Q: What does vdW-DF-cx give for La5Ga2(100) in C2/c, #15 (8.0 Å thick)?
A: The electronic density of states near the Fermi level (within about 0.2 eV) is 1.269 states/eV per atom.

Q: What does DFT-LDA give for Y2NiN2 in I4/mmm, #139?
A: The electronic density of states near the Fermi level (within about 0.2 eV) is 0.242 states/eV per atom.